First-principles data

- zirconium arsenide (Zr3As) (space group P63/mmc): MS2 (remark: doubtful: it includes the strain energy of another functional's geometry) E_form -0.44 eV atom⁻¹
- strontium aluminum hafnium oxide (SrAl2HfO6) (space group Imm2): DFT-PBEsol E_form -3.17 eV atom⁻¹
- Re2 S1 Se1 Te2 (space group P3m1): rev-vdW-DF2 E_form 0.02 eV atom⁻¹
- Sc2In2AlBN6 (space group Cm): DFT-PBE E_form -0.79 eV atom⁻¹
- Ba2SnTiO6 (space group P4/mmm): DFT-PBEsol E_form -2.80 eV atom⁻¹
- Sc-Ti-V compound ScTi2V (space group Pmm2): PET-OMat-S (machine-learned potential) E_form 0.17 eV atom⁻¹
- As1 Ge1 P1 Zn1 (space group I212121): PET-OMAD-S (machine-learned potential) E_form -0.16 eV atom⁻¹
- titanium molybdenum niobium sulfide (TiMo2NbS8) (space group P3m1): vdW-DF-C09 (remark: doubtful: it includes the strain energy of another functional's geometry) E_form -1.25 eV atom⁻¹